crystal	symmetry	case	method	result
Fe2SrO4	Pnma	element: Sr	harmonic phonons in HSE06 (as a correction to r2SCAN's, with PBEsol+U's Born charges)	lowest ω_opt(Γ) from HSE06 (< 0 if imaginary) 77 cm^-1; maximum HSE06 phonon frequency at Γ (no NAC) 615 cm^-1; wavenumber of the softest cell-doubling phonon with the HSE06 hybrid functional (negative when imaginary) 56 cm^-1; HSE06 most negative phonon frequency (0 if no imaginary modes) 0 cm^-1; highest HSE06 phonon frequency 625 cm^-1; average vibrational frequency calculated with the HSE06 hybrid functional 321 cm^-1
lead zirconium oxide (PbZrO3)	Imma	element: Zr	harmonic phonons in HSE06 (as a correction to r2SCAN's)	lowest ω_opt(Γ) from HSE06 (< 0 if imaginary) -73 cm^-1; maximum HSE06 phonon frequency at Γ (no NAC) 788 cm^-1; wavenumber of the softest cell-doubling phonon with the HSE06 hybrid functional (negative when imaginary) -61 cm^-1; HSE06 most negative phonon frequency (0 if no imaginary modes) -73 cm^-1; highest HSE06 phonon frequency 788 cm^-1